At the HSE06 ΔSCF on r2SCAN+rVV10 geometries level, a surface O atom (bonded to 5 La; 3.2 Å below the surface's top heavy atom; one of 4 alike) of hydroxylated hexagonal La₂O₃(0001) surface at a coverage of 10.0 OH nm⁻² (remark: its lab check passed, but had no case like this; one of several forms of this termination; the surface is metastable, as it has a lower form; the substrate's O line converged slowly; a little less sure, as it converged slowly) shows an oxygen 1s core-electron binding energy shift (ΔCEBE) from the same level in the substrate of -0.20 eV.
At the r²SCAN level, the Mo_Si substitutional defect at the (112) symmetric [11̄0]-tilt grain boundary in C11b MoSi₂ (antisite on the Si sublattice, 2.8 Å from the boundary plane, areal density 1/0.82 nm⁻²) (remark: not checked against measurements) shows an energy of the segregated solute minus that of the solute on a substitutional site in bulk MoSi₂ of -1.33 eV.
At the LAK on r2SCAN geometries level, an O atom (bonded to 2 In and 2 Zn; 2.66 Å from the defect) at an O vacancy (charge +2; the missing O was bonded to 1 In, 1 Ga and 2 Zn; nearest metals Zn at 2.1 Å, Zn at 2.1 Å, In at 2.4 Å, Ga at 2.6 Å and In at 3.0 Å) in amorphous InGaZnO_x (In/Ga/Zn molar ratio 2/1/3) (remark: such values missed their lab check; a learned potential made the glass) shows an electric quadrupole coupling constant C_Q of the O-17 nucleus of -2.23 MHz.
According to GGA-PBEsol, Bi₂Pd₂Sr (space group P2₁/m) (DFT-r2SCAN optimised structure, b_0 < a_0 < c_0) (remark: without dispersion, so weakly bound layers or chains may lie too far apart) has a ρ×λ figure of merit (constant mean free path, from the isotropic average of the conductivity tensor) of 19.2 ×10⁻¹⁶ Ω m².
At the transition-state theory on RPBE//r2SCAN+rVV10 level, the reaction H* + H* → H2(g) (recombinative desorption) at two neighbouring top atoms (In-H and Ga-H) on GaN (0001) face covered with adsorbed hydrogen (H coverage of 3/4 monolayer, surface supercell of 1.05 nm²) (remark: r2SCAN+rVV10 missed its lab check on barriers; the products lie above the transition state) shows a base-10 logarithm of the barrier-crossing rate constant in s⁻¹ at 700 °C of 6.5, a base-10 logarithm of the barrier-crossing rate constant in s⁻¹ at 900 °C of 7.6 and a base-10 logarithm of the barrier-crossing rate constant in s⁻¹ at 1100 °C of 8.4.
At the PBEsol on r2SCAN geometries level, Co substituting for Ti (CoTi) in RuTi (space group Pm3̄m) (chemical-potential range limited by precipitation of the pure elements or by vacancies forming spontaneously, without other compounds as competing phases) (remark: not checked against measurements) shows a heat of solution of bulk cobalt at the Ru-rich limit of 0.74 eV and a heat of solution of bulk cobalt at the Ti-rich limit of 2.25 eV.
At the rev-vdW-DF2//r2SCAN+rVV10 level, the reaction Ga* + 3 HCOOH(g) → Ga vacancy holding 3 H + Ga(HCOO)3(g) at a top Ga atom (originally bonded to 3 O) on bare (010) surface of β-Ga₂O₃ (A = 1.37 nm² per surface cell) (remark: r2SCAN+rVV10 missed its lab check on which materials etch; the surface is metastable, as it has a lower form) shows a ΔE_overall per atom removed of -3.13 eV.
According to RPBE//rev-vdW-DF2, AlH3Cl adsorbed on Al-terminated RuAl(100) (remark: the same calculation in rev-vdW-DF2 missed its lab check) has a formation energy relative to Al(s), HCl(g) and H₂(g) of -2.74 eV.
At the one-shot HSE06 on r2SCAN+rVV10 orbitals and geometries level, the 4-cation-layer rutile (P42/mnm) SnO₂(101) slab in vacuum (without adsorbed species) (remark: this method missed its lab check; the k-mesh can miss a band edge) shows an ionisation energy from the bulk band edge (mean of both faces) of 8.76 eV.
At the rev-vdW-DF2//r2SCAN+rVV10 level, H2O adsorbed on a full inhibitor layer of ethanol (bound by EtOH + OH* → C2H5O* + H2O; 5.4 per nm²) on amorphous Al2O3 with 7.2 OH per nm² (1.11 nm² cell) (remark: r2SCAN+rVV10 missed its lab check on layers' densities and losses; one patch of a glass that a learned potential made; the reference surface relaxed to a lower form; the slab has a lower form) shows an adsorption energy of the intact molecule, negative when bound of -0.76 eV.
At the scalar-relativistic r2SCAN level, a pair of neutral C and Ni atoms in vacuum (lowest of the calculated electronic states) shows a highest occupied molecular orbital (HOMO) energy at r = 0.35 Å of -6.09 eV, a highest occupied molecular orbital (HOMO) energy at r = 0.4 Å of -5.90 eV, a highest occupied molecular orbital (HOMO) energy at r = 0.45 Å of -5.80 eV, a highest occupied molecular orbital (HOMO) energy at r = 0.5 Å of -5.48 eV, a highest occupied molecular orbital (HOMO) energy at r = 0.6 Å of -4.16 eV and a highest occupied molecular orbital (HOMO) energy at r = 0.7 Å of -4.02 eV.
According to r²SCAN, interstitial O in a stack of monoclinic HfO₂(010) sandwiched between TiN(001) electrodes (m-HfO₂, interface 1, distance to outer electrode plane 9.4 Å, defect density 9.4×10¹³/cm²) (remark: one site in one model; the defect moves or rebonds away from this site; includes a wider rearrangement of the stack; a lone defect's would differ; only one void was searched; not checked against measurements) has an E^f at E_F of the metal electrode, vs. O₂ molecules of -5.11 eV.
According to r2SCAN+rVV10, a single Ir adatom at an A step (with a square microfacet), with Sn in every second site of its edge, of Ir(111) (remark: this method missed its lab check on barriers; the adatom is metastable, as it's lower once it enters or rearranges the surface; the added element's arrangement is assumed) has a diffusion barrier for hops on the terrace above the step of 0.323 eV, a hopping activation energy along the base of the step of 1.195 eV, a downhill hopping barrier across the step, from the upper edge of 1.020 eV, a saddle-point energy for hopping down the step relative to the terrace-diffusion saddle point of 0.626 eV, an exchange barrier for interlayer transport down the step, measured from the upper-edge site of 0.074 eV and an excess energy of the exchange-descent transition state over the terrace-diffusion transition state of -0.321 eV.
At the B2GP-PLYP-D3(BJ)//ωB97X-D3(BJ) level, gaseous Fe(CO)4(SMe2) (name: tetracarbonyl(dimethyl sulfide)iron) (remark: not checked against measurements; the double hybrid and the other functionals disagree) shows a vertical ionisation energy (VIE) of 8.77 eV and an adiabatic IE of 8.28 eV.
According to HISS, near-interfacial V_O in an amorphous Al₂O₃/InGa₃Zn₂O₈ bilayer, both layers amorphous (at a depth of 3.0 Å in amorphous Al₂O₃ from interface 1, 3-fold coordinated by Al, E_F = E_VBM of a-InGa₃Zn₂O₈, relative to molecular O₂) (remark: one site in one model; a nearby site is lower; a lower state of another sort isn't counted; a lower structure may be missing; not checked against measurements) has an E_form(q = +2) of -0.84 eV.
At the CCSD(T)//ωB97X-D3(BJ) level, the gas-phase ion-pair formation e⁻ + HfCl3(NH2) → HfCl2(NH2)⁺ + Cl⁻ + e⁻ (remark: not checked against measurements) shows a 0 K thermochemical threshold energy of 8.84 eV.
At the r²SCAN level, a Ga atom (neighbours O at 1.84, 1.85, 1.85 and 1.90 Å; nearest metal Ga at 3.05 Å; 4.12 Å from the defect) at an O vacancy (charge +1; the missing O was bonded to 1 In, 1 Ga and 2 Zn; nearest metals Ga at 1.6 Å, Zn at 2.1 Å, In at 2.3 Å, Zn at 2.7 Å and Ga at 3.4 Å) in melt-quenched amorphous InGaZnO₄ (quench rate 270 K/ps) (remark: not checked against measurements; a learned potential made the glass; the structure isn't a minimum in HSE06; this method's Ga and In couplings were 30 to 70% too small in two measured radicals; the isotropic part lacks core polarization; this form is never the stable one in HSE06) shows a ⁶⁹Ga isotropic hyperfine coupling constant of 61.4 MHz, a ⁶⁹Ga principal hyperfine coupling (smallest in magnitude) of 56.9 MHz, a principal value of A(⁶⁹Ga) with the second-largest magnitude of 57.4 MHz and a gallium-69 principal hyperfine parameter A of largest magnitude of 70.0 MHz.
According to r2SCAN-D4//ωB97X-D3(BJ), the gas-phase dissociative electron attachment e⁻ + GaMe(OH2) → Ga(OH2) + CH3⁻ (remark: not checked against measurements) has a 0 K thermochemical threshold energy of 2.62 eV.
According to transition-state theory on PBEsol with r2SCAN+rVV10's prefactor, a single Ta adatom at a close-packed step of W(110) (remark: the same calculation in r2SCAN+rVV10 missed its lab check on barriers) has a terrace hopping rate per path at 25 °C of 0.085 s⁻¹, a terrace hopping rate per path at 100 °C of 39 s⁻¹, a terrace hopping rate per path at 250 °C of 42000 s⁻¹ and a terrace hopping rate per path at 400 °C of 2e+06 s⁻¹.
According to ωB97M-V/SMD//B3LYP-D4 with no outer waters, aqueous [MnCl4(H2O)2]⁻ (octahedral, quintet) has a lowest Mn–Cl WBI of 0.46, a largest Wiberg index of any bond between manganese and chlorine of 0.47 and a WBI for the Mn–O_water bond of 0.12.
According to transition-state theory on r2SCAN-D4//PBE0-D3(BJ), the gas-phase reaction SnH3(NHMe) → SnH4 + HN=CH2 (remark: not checked against measurements) has a log10(k∞/s⁻¹) at 200 °C of -15.5, a log10(k∞/s⁻¹) at 300 °C of -10.6 and a log10(k∞/s⁻¹) at 400 °C of -7.1.
At the GGA-PBEsol level, Pca2_1 ZrO₂:V with 12.5% V and 3.12% charge-compensating vacancies, both on the cation sublattice (stress-free, one Zr₂₇V₄O₆₄ SQS, monodomain, 1 = long axis, 3 = polarization direction with fluorite as the nonpolar reference) (remark: not checked against measurements; uncertain, as one strain is very soft) shows a piezoelectric strain constant d33 of -2.4 pm/V, a piezoelectric strain constant d31 of -4.0 pm/V, a piezoelectric strain constant d32 of -3.2 pm/V, a piezoelectric strain constant d15 of -5.2 pm/V and a piezoelectric strain constant d24 of 14.6 pm/V.
At the PBEsol (partly with r2SCAN force constants) + T-matrix and Boltzmann transport level, Ag substituting for C (AgC) in 4H-silicon carbide (polytype 4H, site C_h, q = +3, carrier scattering excluded, direction-averaged) (remark: the same calculation in r2SCAN missed its lab check on dopants that give free carriers; the defect's scattering is probably a little low; from a small supercell, whose images affect the defect strongly) shows a k_L (300 K, defect conc. 1e17 cm⁻³) of 421 W/m·K, a lattice thermal conductivity κ_L (300 K, 1e18 defects/cm³) of 402 W/m·K, a phonon thermal conductivity at 300 K and a defect density of 1 × 10¹⁹ cm⁻³ of 327 W/m·K and a lattice heat conductivity for 1 × 10²⁰ defects per cubic centimetre at 300 K of 142 W/m·K.
At the PBEsol + non-self-consistent spin-orbit coupling level, a free-standing 0.68 nm thick (111) film of Pt (space group Fm-3m) (3 atomic layers, 300 K, current along [1-21]) (remark: not checked against measurements) shows a conductance per unit width in the ballistic limit (Fermi energy shifted by -0.2 eV) of 14.0 G₀/nm, a conductance per unit width in the ballistic limit (Fermi energy shifted by -0.1 eV) of 14.1 G₀/nm, a conductance per unit width in the ballistic limit (Fermi energy shifted by +0.1 eV) of 13.3 G₀/nm and a conductance per unit width in the ballistic limit (Fermi energy shifted by +0.2 eV) of 13.7 G₀/nm.